Ti5Mn4In (P4/mmm) by DFT (r2SCAN) → net spin moment 0.21 μB/atom
ScNbZn6 (P4/mmm) by DFT (r2SCAN) → Re εr at 633 nm wavelength -5.7, imaginary part of the dielectric constant at a wavelength of 633 nm 14